At the rev-vdW-DF2 level, C at the CSL interface of Mo(110) with two graphene layers (1.12 nm² per solute atom, 16:22 coincidence of surface unit cells, 6.2° in-plane rotation, strain in graphene of -0.1% and -2.6%) (remark: not checked against measurements; an idealized interface, with no sites tried inside the graphene) shows a segregation energy at the most stable site, relative to an interstitial site in bulk Mo (negative = favorable segregation) of -1.76 eV.